First-principles data

## LiScIr4O8 (F-43m, no. 216)
DFT (PBE) results
calculated band gap E_g: 1.31 eV